Calculated properties

formula & space group & method & formation energy [eV/atom] & measured \\
\hline
CdI2-type magnesium iodide & P$\bar{3}$m1 & MS2 & -1.1 & formation enthalpy -1.23 eV/atom \\
NaGe$_3$P$_3$ & Pmc2$_1$ & r2SCAN-L & -0.2 & - \\
rock salt ytterbium monoselenide & Fm$\bar{3}$m & r2SCAN+rVV10, corrected for spin-orbit coupling & -2.3 & formation enthalpy -443.9 kJ/mol (298 K, mean of second and third law, EuSe thermal functions used, Knudsen weight loss) \\
β-magnesium molybdate & - & vdW-DF-cx & -2.4 & formation enthalpy -1400.4 kJ/mol (monoclinic, 298 K) \\